DFT results

Calculations on diffusion of P along the boundary of a Σ7 (321)[-111] symmetric tilt bicrystal of fcc Ir with RPBE (remark: the same calculation in r2SCAN missed its lab check) yield a Q = E_f + E_m along [-111] (E_f = 0 if no defect must form) of 1.58 eV, a Q = E_f + E_m along [1-45] (E_f = 0 if no defect must form) of 2.21 eV, an activation energy difference relative to bulk diffusion, along the easiest direction of -0.47 eV and a segregation-corrected activation energy difference, Q_gb + E_seg − Q_bulk (easiest direction) of -2.29 eV.
Calculations on intergranular carbon diffusion along the Σ3(112)[1-10] symmetrical tilt boundary in fcc rhodium with RPBE (remark: the same calculation in r2SCAN missed its lab check) yield a Q = E_f + E_m along [1-10] (E_f = 0 if no defect must form) of 0.43 eV, a Q = E_f + E_m along [11-1] (E_f = 0 if no defect must form) of 1.65 eV, an activation energy difference relative to bulk diffusion, along the easiest direction of -1.11 eV and a segregation-corrected activation energy difference, Q_gb + E_seg − Q_bulk (easiest direction) of -1.44 eV.